Computed values

N-doped monoclinic Hf₀.₅Zr₀.₅O₂ (P21/c) with N on 3.12% of anion sites and charge-compensating vacancies on 1.56% of O sites (relaxed lattice parameters and positions (zero stress), one Hf₁₆Zr₁₆O₆₁N₂ SQS, no configurational averaging) was studied in PBEsol, where its mean static permittivity (at fixed strain) equals 19.4, its lowest principal static permittivity (at fixed strain) equals 16.4, its middle principal static permittivity (at fixed strain) equals 20.2 and its highest principal static permittivity (at fixed strain) equals 21.6.
Within r2SCAN+rVV10, monoclinic ZrO₂ (P21/c) alloyed with Mg and Nb at 3.12% and 6.25% of the metal sites, respectively (relaxed lattice parameters and positions (zero stress), one Zr₂₉Nb₂MgO₆₄ SQS, no configurational averaging) is found to have a mean static permittivity (at fixed strain) of 20.7, a lowest principal static permittivity (at fixed strain) of 16.6, a middle principal static permittivity (at fixed strain) of 21.9 and a highest principal static permittivity (at fixed strain) of 23.5.
monoclinic (P21/c) HfO2 with Ca on 3.12% of the cation sites and compensating vacancies on 1.56% of the O sites (clamped to the polar phase's (001) plane at +1% biaxial strain, in its own lowest orientation, one quasi-random Hf31CaO63 cell) was studied in r2SCAN (remark: not checked against measurements), where its mean static permittivity (at fixed strain) equals 18.2, its static permittivity normal to the film (at fixed strain, with its long axis along the film's normal and its twofold axis in the film's plane) equals 15.4, its mean optical permittivity equals 4.51, its lowest principal static permittivity (at fixed strain) equals 15.1, its middle principal static permittivity (at fixed strain) equals 19.5 and its highest principal static permittivity (at fixed strain) equals 20.0.
Within HSE06, polar orthorhombic (Pca21) Hf0.5Zr0.5O2 with Gd on 3.12% of the cation sites and Ta on 3.12% of the cation sites (stress-free, one quasi-random Hf15Zr15GdTaO64 cell) is found to have a mean static permittivity (at fixed strain) of 23.2, a static permittivity along the long axis a (at fixed strain) of 20.0, a static permittivity along b (at fixed strain) of 25.2 and a static permittivity along the polar axis c (at fixed strain) of 24.3.
perovskite-phase CaTiO₃ with Sn occupying 4 of the Ti sites in 8 formula units (one SQS supercell relaxed to zero stress, P1 symmetry, apc ≤ bpc ≤ cpc, monodomain, fixed-strain response at T = 0 K) was studied in PBEsol (remark: the same calculation in r2SCAN+rVV10 missed its lab check; the cell is polar, so this may be a frozen ferroelectric's response; r2SCAN+rVV10 overestimates undoped CaTiO3's permittivity), where its mean static permittivity equals 37.2, its static permittivity along a equals 55.4, its static permittivity along b equals 27.5 and its static permittivity along c equals 28.6.
Within HSE06, polar orthorhombic (Pca21) ZrO2 with S on 6.25% of the anion sites (stress-free, Zr32O60S4 cell) is found to have a mean static permittivity (at fixed strain) of 28.2, a static permittivity along the long axis a (at fixed strain) of 23.6, a static permittivity along b (at fixed strain) of 28.2 and a static permittivity along the polar axis c (at fixed strain) of 32.8.
tetragonal (P42/nmc) ZrO₂:La with La at a cation-site fraction of 6.25% and compensating V_O at an O-site fraction of 1.56% (in-plane cell vectors of the polar phase's (001) plane scaled by -2% biaxial strain, own orientation of lowest energy, one special quasi-random Zr₃₀La₂O₆₃ cell) was studied in PBEsol (remark: the same calculation in r2SCAN+rVV10 missed its lab check; the tetragonal cell is distorted, and is tetragonal only on average; functionals disagree widely), where its mean static permittivity (at fixed strain) equals 62.9, its static permittivity normal to the film (at fixed strain, with its fourfold axis along the film's normal) equals 22.0, its lowest principal static permittivity (at fixed strain) equals 22.0, its middle principal static permittivity (at fixed strain) equals 50.9 and its highest principal static permittivity (at fixed strain) equals 115.7.
Within HSE06, barium-doped HfO₂ in the polar Pca2_1 phase, Ba on 9.38% of cation sites with compensating V_O on 4.69% of O sites (relaxed lattice parameters and positions (zero stress), one Hf₂₉Ba₃O₆₁ SQS, no configurational averaging) (remark: a more distorted form of the stress-free polar phase is lower) is found to have a mean static permittivity (at fixed strain) of 23.1, a static permittivity along the long axis a (at fixed strain) of 20.7, a static permittivity along b (at fixed strain) of 23.8 and a static permittivity along the polar axis c (at fixed strain) of 24.8.
tetragonal (P42/nmc) HfO₂:Nd with Nd at a cation-site fraction of 18.8% and compensating V_O at an O-site fraction of 4.69% (relaxed lattice parameters and positions (zero stress), one Hf₂₆Nd₆O₆₁ SQS, no configurational averaging) was studied in r2SCAN+rVV10 (remark: this method missed its lab check; the tetragonal cell is distorted, and is tetragonal only on average; nearer to cubic than to tetragonal), where its mean static permittivity (at fixed strain) equals 29.1, its lowest principal static permittivity (at fixed strain) equals 25.7, its middle principal static permittivity (at fixed strain) equals 27.6 and its highest principal static permittivity (at fixed strain) equals 34.0.
a perovskite (SrHfO₃)_8 cell with Mg occupying 1 and Ta occupying 2 of the Hf positions (lowest arrangement found, stress-free, space group P-1, pseudocubic axes a ≤ b ≤ c, single domain at 0 K and fixed strain) was studied in r2SCAN+rVV10 with PBEsol's Born charges and ε∞ (remark: this method missed its lab check), where its mean static permittivity equals 31.2, its static permittivity along a equals 31.9, its static permittivity along b equals 31.5 and its static permittivity along c equals 30.1.
Within r2SCAN+rVV10, monoclinic (P21/c) Hf0.5Zr0.5O2 with Si on 6.25% of the cation sites (clamped to the polar phase's (001) plane at +3% biaxial strain, in its own lowest orientation, one quasi-random Hf15Zr15Si2O64 cell) (remark: not checked against measurements) is found to have a mean static permittivity (at fixed strain) of 18.3, a static permittivity normal to the film (at fixed strain, with its long axis in the film's plane and its twofold axis in the film's plane) of 19.8, a mean optical permittivity of 4.60, a lowest principal static permittivity (at fixed strain) of 15.9, a middle principal static permittivity (at fixed strain) of 19.0 and a highest principal static permittivity (at fixed strain) of 20.1.
P42/nmc-phase ZrO₂ with 3.12% La and 3.12% Al cation substitution, compensated by vacancies on 1.56% of the O sites (relaxed lattice parameters and positions (zero stress), one Zr₃₀LaAlO₆₃ SQS, no configurational averaging) was studied in HSE06 (remark: the same calculation in r2SCAN+rVV10 missed its lab check; the tetragonal cell is distorted, and is tetragonal only on average), where its mean static permittivity (at fixed strain) equals 38.6, its lowest principal static permittivity (at fixed strain) equals 20.1, its middle principal static permittivity (at fixed strain) equals 41.3 and its highest principal static permittivity (at fixed strain) equals 54.4.
a NaCl-type MgO–BeO superlattice with (111) orientation (3/1 cation-layer stacking, stress-free C2/m structure, apc ≤ bpc ≤ cpc, monodomain, fixed strain, T = 0 K) was studied in r2SCAN+rVV10 with PBEsol's Born charges and ε∞ (remark: not checked against measurements; the rock-salt cell is probably only metastable; r2SCAN+rVV10 misses the rise in permittivity seen in real (Be,Mg)O films), where its mean static permittivity equals 10.9, its static permittivity normal to the layers equals 10.9, its static permittivity along a equals 8.43, its static permittivity along b equals 12.1 and its static permittivity along c equals 12.1.
polar orthorhombic (Pca21) HfO2 with uncompensated vacancies on 1.56% of the O sites ((001) film at -2% biaxial strain, Hf32O63 cell) was studied in PBEsol (remark: not checked against measurements), where its mean static permittivity (at fixed strain) equals 20.9, its static permittivity normal to the film (at fixed strain) equals 21.4, its mean optical permittivity equals 5.34, its static permittivity along the long axis a (at fixed strain) equals 18.7, its static permittivity along b (at fixed strain) equals 22.5 and its static permittivity along the polar axis c (at fixed strain) equals 21.4.
perovskite SrHfO3 with 1 Ga for Hf and 1 F for O in 8 formula units (lowest arrangement found, stress-free, space group P1, pseudocubic axes a ≤ b ≤ c, single domain at 0 K and fixed strain) was studied in PBEsol (remark: the same calculation in r2SCAN+rVV10 missed its lab check), where its mean static permittivity equals 27.9, its static permittivity along a equals 26.6, its static permittivity along b equals 26.5 and its static permittivity along c equals 30.6.
Mg-doped m-Hf₀.₅Zr₀.₅O₂ (P21/c), 3.12 cat% Mg, with 1.56% compensating O vacancies (in-plane cell vectors of the polar phase's (001) plane scaled by -1% biaxial strain, own orientation of lowest energy, one special quasi-random Zr₁₆Hf₁₅MgO₆₃ cell) was studied in r2SCAN (remark: not checked against measurements), where its mean static permittivity (at fixed strain) equals 18.1, its static permittivity normal to the film (at fixed strain, with its long axis along the film's normal and its twofold axis in the film's plane) equals 15.5, its mean optical permittivity equals 4.66, its lowest principal static permittivity (at fixed strain) equals 15.1, its middle principal static permittivity (at fixed strain) equals 19.3 and its highest principal static permittivity (at fixed strain) equals 19.8.
Within PBEsol, tetragonal (P42/nmc) Hf₀.₅Zr₀.₅O₂ co-doped with 12.5 at.% Y and 12.5 at.% Ta (cation basis) (relaxed lattice parameters and positions (zero stress), one Hf₁₂Zr₁₂Y₄Ta₄O₆₄ SQS, no configurational averaging) (remark: the same calculation in r2SCAN+rVV10 missed its lab check) is found to have a mean static permittivity (at fixed strain) of 38.8, a lowest principal static permittivity (at fixed strain) of 24.7, a middle principal static permittivity (at fixed strain) of 43.5 and a highest principal static permittivity (at fixed strain) of 48.2.
tetragonal (P42/nmc) HfO₂:In with In at a cation-site fraction of 12.5% and compensating V_O at an O-site fraction of 3.12% (relaxed lattice parameters and positions (zero stress), one Hf₂₈In₄O₆₂ SQS, no configurational averaging) was studied in HSE06 (remark: the same calculation in r2SCAN+rVV10 missed its lab check; the tetragonal cell is distorted, and is tetragonal only on average; the cell is held, and may deform if free), where its mean static permittivity (at fixed strain) equals 29.7, its lowest principal static permittivity (at fixed strain) equals 21.9, its middle principal static permittivity (at fixed strain) equals 28.3 and its highest principal static permittivity (at fixed strain) equals 38.8.
Within PBEsol, tetragonal (P42/nmc) ZrO2 with Gd on 6.25% of the cation sites and compensating vacancies on 1.56% of the O sites (clamped to the polar phase's (001) plane at +2% biaxial strain, in its own lowest orientation, one quasi-random Zr30Gd2O63 cell) (remark: the same calculation in r2SCAN+rVV10 missed its lab check; the tetragonal cell is distorted, and is tetragonal only on average; functionals disagree widely) is found to have a mean static permittivity (at fixed strain) of 32.8, a static permittivity normal to the film (at fixed strain, with its fourfold axis in the film's plane) of 32.4, a lowest principal static permittivity (at fixed strain) of 19.5, a middle principal static permittivity (at fixed strain) of 31.9 and a highest principal static permittivity (at fixed strain) of 46.8.
Within LDA, Pca2_1 Hf₀.₅Zr₀.₅O₂:Mo with 12.5% Mo and 6.25% charge-compensating vacancies, both on the cation sublattice (relaxed lattice parameters and positions (zero stress), one Zr₁₄Hf₁₂Mo₄O₆₄ SQS, no configurational averaging) is found to have a mean static permittivity (at fixed strain) of 26.4, a static permittivity along the long axis a (at fixed strain) of 23.3, a static permittivity along b (at fixed strain) of 26.8 and a static permittivity along the polar axis c (at fixed strain) of 29.1.
Within PBEsol, a TiO₂/HfO₂ superlattice (rutile phase, (001) stacking) (3 and 3 cation planes in turn, stress-free, space group Pm, the ideal rutile cell's axes a ≤ b, single domain at 0 K and fixed strain) (remark: the same calculation in r2SCAN+rVV10 missed its lab check; functionals give different space groups; the cell is polar, so this may be a frozen ferroelectric's response; undoped rutile TiO2 comes out much too soft) is found to have a mean static permittivity of 76.1, a static permittivity normal to the layers of 69.6, a static permittivity along a of 90.6, a static permittivity along b of 68.2 and a static permittivity along c of 69.6.
gadolinium-doped Hf₀.₅Zr₀.₅O₂ in the polar Pca2_1 phase, Gd on 12.5% of cation sites with compensating V_O on 3.12% of O sites (relaxed lattice parameters and positions (zero stress), one Hf₁₄Zr₁₄Gd₄O₆₂ SQS, no configurational averaging) was studied in r2SCAN+rVV10, where its mean static permittivity (at fixed strain) equals 24.2, its static permittivity along the long axis a (at fixed strain) equals 20.7, its static permittivity along b (at fixed strain) equals 24.3 and its static permittivity along the polar axis c (at fixed strain) equals 27.7.
tetragonal (P42/nmc) Hf₀.₅Zr₀.₅O₂:Ca with Ca at a cation-site fraction of 6.25% and compensating V_O at an O-site fraction of 3.12% (relaxed lattice parameters and positions (zero stress), one Hf₁₅Zr₁₅Ca₂O₆₂ SQS, no configurational averaging) was studied in r2SCAN+rVV10 (remark: this method missed its lab check; the tetragonal cell is distorted, and is tetragonal only on average), where its mean static permittivity (at fixed strain) equals 32.0, its lowest principal static permittivity (at fixed strain) equals 25.6, its middle principal static permittivity (at fixed strain) equals 30.4 and its highest principal static permittivity (at fixed strain) equals 40.0.
Within PBEsol, Be-doped anatase TiO₂ (1 Be substituting for Ti and 1 interstitial Be per 16 formula units) (most stable of the configurations tested, unstressed P1 structure, axes as in ideal anatase with a ≤ b, single-domain constant-strain values at 0 K) (remark: the same calculation in r2SCAN+rVV10 missed its lab check; the cell is polar, so this may be a frozen ferroelectric's response) is found to have a mean static permittivity of 41.7, a static permittivity along a of 42.0, a static permittivity along b of 58.4 and a static permittivity along c of 24.9.
Within r2SCAN, Er-doped m-Hf₀.₅Zr₀.₅O₂ (P21/c), 6.25 cat% Er, with 1.56% compensating O vacancies (in-plane cell vectors of the polar phase's (111) plane scaled by +2% biaxial strain, own orientation of lowest energy, one special quasi-random Hf₁₅Zr₁₅Er₂O₆₃ cell) (remark: not checked against measurements) is found to have a mean static permittivity (at fixed strain) of 19.5, a static permittivity normal to the film (at fixed strain, with its long axis at about 55° to the film's normal, its twofold axis at about 55° to the film's normal and the normal within its obtuse angle) of 20.1, a mean optical permittivity of 4.76, a lowest principal static permittivity (at fixed strain) of 16.5, a middle principal static permittivity (at fixed strain) of 20.7 and a highest principal static permittivity (at fixed strain) of 21.3.
Within HSE06, tetragonal (P42/nmc) Hf₀.₅Zr₀.₅O₂:Mg with Mg at a cation-site fraction of 6.25% and compensating V_O at an O-site fraction of 3.12% (relaxed lattice parameters and positions (zero stress), one Hf₁₅Zr₁₅Mg₂O₆₂ SQS, no configurational averaging) (remark: the same calculation in r2SCAN+rVV10 missed its lab check; the tetragonal cell is distorted, and is tetragonal only on average) is found to have a mean static permittivity (at fixed strain) of 30.0, a lowest principal static permittivity (at fixed strain) of 20.0, a middle principal static permittivity (at fixed strain) of 30.5 and a highest principal static permittivity (at fixed strain) of 39.5.
Within LDA, P42/nmc tetragonal ZrO₂ containing 6.25% germanium on the metal sites (in-plane cell vectors of the polar phase's (111) plane scaled by 0% biaxial strain, own orientation of lowest energy, one special quasi-random Zr₃₀Ge₂O₆₄ cell) (remark: the same calculation in r2SCAN+rVV10 missed its lab check) is found to have a mean static permittivity (at fixed strain) of 34.7, a static permittivity normal to the film (at fixed strain, with its fourfold axis at about 55° to the film's normal) of 34.6, a lowest principal static permittivity (at fixed strain) of 21.7, a middle principal static permittivity (at fixed strain) of 38.7 and a highest principal static permittivity (at fixed strain) of 43.7.
Within r2SCAN, polar orthorhombic (Pca21) Hf0.5Zr0.5O2 with Gd on 12.5% of the cation sites and Nb on 12.5% of the cation sites (stress-free, one quasi-random Hf12Zr12Gd4Nb4O64 cell) is found to have a mean static permittivity (at fixed strain) of 27.7, a static permittivity along the long axis a (at fixed strain) of 22.5, a static permittivity along b (at fixed strain) of 30.0 and a static permittivity along the polar axis c (at fixed strain) of 30.5.
Within PBEsol, Be-substituted rocksalt MgO (4 Be_Mg per 16-f.u. cell) (one quasi-random cell, (111) film at +1% biaxial strain, space group P1, pseudocubic axes a ≤ b ≤ c, single domain at 0 K and fixed strain) (remark: the same calculation in r2SCAN+rVV10 missed its lab check; for one orientation of the dopants; r2SCAN+rVV10 misses the rise in permittivity seen in real (Be,Mg)O films) is found to have a mean static permittivity of 10.5, a static permittivity normal to the film of 9.84, a static permittivity along a of 10.1, a static permittivity along b of 10.5 and a static permittivity along c of 10.8.
perovskite-phase SrZrO₃ with Ca occupying 6 of the Sr sites in 8 formula units (single SQS realization, relaxed to zero stress then held at constant strain, P21/m symmetry, a ≤ b ≤ c in the pseudocubic frame, monodomain state at 0 K) was studied in PBEsol (remark: the same calculation in r2SCAN+rVV10 missed its lab check), where its mean static permittivity equals 38.7, its static permittivity along a equals 50.8, its static permittivity along b equals 35.3 and its static permittivity along c equals 30.1.
Pb-doped anatase TiO₂ with 1 Pb substituting for Ti and 1 oxygen vacancy per 16 formula units (lowest arrangement found, stress-free, space group Pm, the ideal anatase cell's axes a ≤ b, single domain at 0 K and fixed strain) was studied in r2SCAN+rVV10 with PBEsol's Born charges and ε∞ (remark: this method missed its lab check; functionals disagree over twofold along one direction; the cell is polar, so this may be a frozen ferroelectric's response), where its mean static permittivity equals 54.5, its static permittivity along a equals 46.6, its static permittivity along b equals 90.7 and its static permittivity along c equals 26.3.
Within r2SCAN+rVV10, polar o-ZrO₂ co-doped on the cation sublattice with Y (6.25%) and Ta (6.25%) ((001) growth plane, 0% biaxial strain, disorder represented by a single quasi-random Zr₂₈Y₂Ta₂O₆₄ supercell) (remark: not checked against measurements) is found to have a mean static permittivity (at fixed strain) of 25.4, a static permittivity normal to the film (at fixed strain) of 27.1, a mean optical permittivity of 5.04, a static permittivity along the long axis a (at fixed strain) of 21.7, a static permittivity along b (at fixed strain) of 27.5 and a static permittivity along the polar axis c (at fixed strain) of 27.1.